HSE06+D3(BJ) run on NbTe5 [Cmcm], freestanding sheet, 2-layer-thick film finished: calculated band gap = 0.00 eV